Computed values

| compound | space group | theory | Hill-averaged Poisson ratio | longitudinal sound speed in the polycrystalline material [km/s] | polycrystalline shear wave velocity [km/s] | Debye temperature from elastic constants [K] |
|---|---|---|---|---|---|---|
| KBaAs | #216 | CAM-B3LYP | 0.274 | 3.480 | 1.942 | 188.1 |